Crystal; Space group; Functional; Real part of the dielectric function at 633 nm; Imaginary part of the relative permittivity at 633 nm
Zr3AuAl3Si2; No. 189; DFT-r2SCAN; 5.2; 24
TiPt4Al3; Pmma; DFT-r2SCAN; 0.71; 20
Nb2NiS6; C2/m; r2SCAN+rVV10; 12; 7.5
Zr2Se2S; No. 15; DFT-r2SCAN; 2.4; 6.4
RhPd5Al6; No. 65; DFT-r2SCAN; -6.7; 2.8
Sc8Te4Se3S; No. 166; DFT-r2SCAN; -0.45; 8.8
MgTi2Rh3; No. 123; DFT-r2SCAN; 5.1; 17
Y4ScAg; No. 123; DFT-r2SCAN; -0.36; 15
Y2NiGe4; No. 38; DFT-r2SCAN; 5.3; 20
V2Rh6Pt; No. 12; DFT-r2SCAN; -22; 53
La2Y2Mg; C2/m; DFT-r2SCAN; -9.5; 19
Y2Au; No. 62; DFT-r2SCAN; -1.2; 18